First-principles data

Compound & System & Method & Remark & Result \\
\hline
gaseous Mo(CO)(PH3) & name: carbonyl(phosphine)molybdenum & B2GP-PLYP-D3(BJ)//ωB97X-D3(BJ) & the singlet is spin-contaminated, so the true gap is probably about twice this; a ground state's spin is unsure; the neutral has a lower form & relative electronic energy of the singlet (triplet = 0) 0.17 eV \\
Cl-capped silicon (100)-(2×1) surface, one Cl on each atom of the dimers & (tert-butyl)phosphine adsorbed, supercell area of 1.18 nm² & rev-vdW-DF2//r²SCAN+rVV10 & not checked against measurements & energy change on adsorption of the intact molecule (negative if bound) -0.27 eV \\
Ge-doped GaN (P63mc, 6.25% of N sites substituted, 2.7×10²¹ cm⁻³) & neutral dopants in a periodic supercell, undoped r2SCAN lattice parameters, without SOC & LAK on r²SCAN geometries & not checked against measurements; the valence band edge is ill-defined & theoretical mean energy of the second-lowest majority-spin impurity band in the gap (above the valence band edge) 0.91 eV; theoretical bottom of the second-lowest majority-spin impurity band in the gap (above the valence band edge) 0.62 eV; theoretical top of the second-lowest majority-spin impurity band in the gap (above the valence band edge) 1.93 eV; filling of the second-lowest majority-spin impurity band in the gap 97 %; share on Ge of the second-lowest majority-spin impurity band in the gap 31 %; 2nd-lowest majority-spin in-gap IB weight on Ge's neighbors 26 % \\
wurtzite ZnO & Na–H defect pair (Na(Zn)–H(i)), charge 0, Cs symmetry, atom: the defect's H, with 1 O as neighbours & DFT (r2SCAN) & - & H···O distance to the nearest acceptor that the O–H bond points toward 2.17 Å; donor–acceptor distance d(O···O) for the closest acceptor faced by O–H 2.85 Å; O-H···O angle to the nearest acceptor that the O-H bond points toward 126 ° \\
dried amorphous SiO2, with strained, exposed Si and 1.4 free OH per nm² & surface Si atom (bonded to H and 3 O; 1.4 Å below the adsorbate-free surface's top heavy atom) beside reacted Si2H6 (split into H5Si2 (on O) and H (on Si)), coverage 0.69 per nm² & r²SCAN on r²SCAN+rVV10 geometries & one small patch, and a learned potential made the glass; the surface is metastable, as it has a lower form; other products may be lower & ground-state Bader charge of Si 3.10 e; atoms-in-molecules (AIM) charge on Si with the core vacancy present and its charge counted 3.06 e \\
initially bare amorphous InGaZnO4, after replacing 0.9 O per nm² by 2 Br each & 1.16 nm² cell & r²SCAN+rVV10 & one patch of a glass that a learned potential made & mean Bader charge of added Br bonded to 3 Zn -0.54 e; r(Br-Zn), average bond length for added Br atoms bonded to 3 Zn 2.559 Å \\
an isolated pair of neutral La and Lu atoms & lowest electronic state found, relative to the separate atoms & scalar-relativistic Hartree-Fock & not checked against measurements & interaction energy at a separation of 0.4 Å 8496.8 eV; interaction energy at a separation of 0.45 Å 5846.4 eV; interaction energy at a separation of 0.5 Å 4158.3 eV; interaction energy at a separation of 0.6 Å 2260.1 eV; interaction energy at a separation of 0.7 Å 1287.6 eV; interaction energy at a separation of 0.8 Å 766.1 eV \\
the aqueous cleavage of the Si-C bond of Si(OH)3-CH2SiH3 (a cluster model of SiC or SiCO) by F⁻ & 1 further explicit water, etchant at 1 mol/L, associative path & PBE0-D3(BJ)/SMD//B3LYP-D4 & this method missed its lab check; with so few waters the separated reactants lie too high, so the etchant seems too reactive & Gibbs free energy of association of the separated reactants into the reactant complex at 25 °C -15.1 kJ/mol; activation free energy from the separated reactants to the first transition state (Si–F bond formation) at 25 °C 17.8 kJ/mol; free energy ΔG of the reaction intermediate referenced to infinitely separated reactants (adduct, 25 °C) 8.0 kJ/mol; ΔG‡(TS2) with respect to the separated reactants for Si–C scission with H transfer at 25 °C 92.5 kJ/mol; ΔG(separated reactants → product complex) at 25 °C -74.5 kJ/mol \\